DFT results

[DFT (PBEsol)] Hf₈Ni₃Ge in P422, #89 (remark: doubtful): density of states within about 0.4 eV of the Fermi level = 1.132 states/eV per atom
[r2SCAN meta-GGA] TiAl3-type Pd₃In in I4/mmm, #139, gold at the indium position, 1 in 8: density of states within about 0.4 eV of the Fermi level = 0.649 states/eV per atom
[r2SCAN meta-GGA] MgY2ScC in P4/mmm, neutral Mg-on-Y antisite, 40-atom cell: density of states within about 0.4 eV of the Fermi level = 0.810 states/eV per atom
[rVV10] Ta₂WMoS₈ in Imm2, #44, bromine at the sulfur position (site 4 of 4), 1 in 16: density of states within about 0.4 eV of the Fermi level = 0.445 states/eV per atom
[r2SCAN meta-GGA] Ti₁₀Al₃Sb₃ in P6̄2m, #189, arsenic at the antimony position, 1 in 6: density of states within about 0.4 eV of the Fermi level = 0.767 states/eV per atom
[mTASK] Fe2CoPt3 in P4/mmm: density of states within about 0.4 eV of the Fermi level = 0.619 states/eV per atom, spin polarisation near the Fermi level = -62.16 %, largest spin moment on one atom = 3.437 μB
[HSE12s] CoTe in P4/nmm, Br substituting for Te, 1 in 16 (remark: doubtful: the cells may be in different spin or electronic states, so their differences needn't come from the stated change): density of states within about 0.4 eV of the Fermi level = 0.480 states/eV per atom
[HSE06 hybrid DFT] Ag₁₄GaGe in Amm2, #38, neutral oxygen in an interstitial position, 32-atom cell: density of states within about 0.4 eV of the Fermi level = 0.228 states/eV per atom
[OFR2] Sc₄STe₅ in P1̄, #2, arsenic at the tellurium position (site 1 of 3), 1 in 15: density of states within about 0.4 eV of the Fermi level = 0.271 states/eV per atom
[r2SCAN meta-GGA] BaNbP₂O₈ in C2/m, #12 (remark: doubtful: the average over energy may be far from the value at the Fermi level itself, and can even change the other way): density of states within about 0.4 eV of the Fermi level = 0.431 states/eV per atom
[DFT (PBEsol)] Ag₂Sn in C2/m, #12, silicon at the tin position, 1 in 12: density of states within about 0.4 eV of the Fermi level = 0.324 states/eV per atom
[DFT (PBEsol)] Mg₁₄YMn in P6̄m2, #187, lithium at the magnesium position (next to 12 Mg), 1 in 42: density of states within about 0.4 eV of the Fermi level = 0.565 states/eV per atom, spin polarisation near the Fermi level = -17.71 %, net spin moment of the cell = 13.07 μB, largest spin moment on one atom = 4.007 μB